According to r2SCAN+rVV10, I-42m Ag2BaGeS4(001) on Fm-3m CaSe(100) has a work of separation of 0.413 J/m², a shortest distance across of 2.75 Å and an interface dipole of 0.676 eV. According to r2SCAN+rVV10, monolayer ZrNCl on TaC(100) has a unrelaxed work of separation of 0.672 J/m², a spacing of 2.90 Å, a work function of the contact of 3.64 eV and a change of vacuum level on adding the sheet of 1.01 eV. At the r2SCAN+rVV10 level, orthorhombic magnesium dititanate (001) covered by c-BN(110), fit 3 shows a work of separation of 1.42 J/m², a shortest distance across of 1.49 Å and an interface dipole of 1.66 eV. At the r2SCAN+rVV10 level, cubic calcium selenide (100) covered by tetragonal AlInP2(100) [zincblende (110)] shows a work of separation of 0.383 J/m², a shortest distance across of 2.97 Å and an interface dipole of 0.903 eV.